First-principles data

When Cr2Rh3 (I4/mmm) (+2.25% shear strain between [110] and [001]) is calculated with OFR2, the calculated band gap is 0.00 eV.
When CuTiNS (R-3m) (at 16 GPa) is calculated with hybrid DFT (HSE06), the calculated band gap is 0.68 eV.
When antiperovskite Sc3InN (+1% uniaxial strain along [001]) is calculated with DFT (PBEsol), the calculated band gap is 0.00 eV.
When C7H5P (Pc) (+1% uniaxial strain along [010], other dimensions held) is calculated with rVV10, the calculated band gap is 2.58 eV.
When Ta2PtSiGe (I4/m) is calculated with HSEsol, the calculated band gap is 0.00 eV.
We ran hybrid DFT (HSE06) on RaSb2O6 (P-31m) (-1.5% biaxial strain in the (0001) plane) and found that its calculated band gap is 4.86 eV.
When In3B3N4P2 (Amm2) (at 5 GPa) is calculated with SCAN+rVV10, the calculated band gap is 0.00 eV.
We ran hybrid DFT (HSE06) on LiLaO2 (P4/nmm) and found that its calculated band gap is 2.64 eV.
We ran r²SCAN+D3(BJ) on chloranil (C6Cl4O2) (+0.75% biaxial strain in the (001) plane) and found that its calculated band gap is 1.56 eV.
When CsCuO (I4/mmm) is calculated with hybrid DFT (HSE06), the calculated band gap is 2.48 eV.
When rock-salt YN (Fm-3m) (+2% uniaxial strain along [001]) is calculated with hybrid DFT (HSE06), the calculated band gap is 1.06 eV. In experiments on unstrained YN (Fm-3m), the band gap is 1.5 eV.
When InAl5SbAs5 (P3m1) is calculated with hybrid DFT (HSE06), the calculated band gap is 1.35 eV.
We ran HSE06+D3(BJ) on LiH2I (P21/m) (+1.5% biaxial strain in the (001) plane) and found that its calculated band gap is 5.78 eV.
When BiInO3 (P2/m) is calculated with hybrid DFT (HSE06), the calculated band gap is 2.54 eV.
When LiLuNiGe (F-43m) is calculated with HSEsol, the calculated band gap is 0.80 eV.
We ran DFT (PBEsol) on InAl2 (P-3m1) and found that its calculated band gap is 0.00 eV.